{"formula": "NiCoO2", "sg": "R-3m, #166", "xc": "GGA-PBEsol", "mean magnitude of the group velocity on the Fermi surface [10⁵ m/s]": 2.290}